At the DFT (r2SCAN) level, K3TmSc2O6 (C2/m) shows a d_NN(Sc–O) of 2.16 Å, a d_NN(Tm–O) of 2.24 Å and a d_NN(K–O) of 2.68 Å.
At the hybrid DFT (HSE06) level, RaSr4Cl10 (R-3m) shows a calculated bandgap energy of 6.49 eV.